F on O's site next to a vacancy of O in alpha-SnO [P4/nmm] (charge +1) was studied in r2SCAN (remark: such values missed their lab check, which had only other elements), where its initial-state Sn 3d binding-energy shift from the perfect crystal (mean over 2 atoms 1.8 Å from the defect's centre) equals 0.34 eV, its initial-state Sn 3d binding-energy shift from the perfect crystal (mean over 2 atoms 3.3 Å from the defect's centre, the lower in value of 2 sorts there) equals 0.29 eV and its initial-state Sn 3d binding-energy shift from the perfect crystal (mean over 2 atoms 3.3 Å from the defect's centre, the higher in value of 2 sorts there) equals 0.38 eV.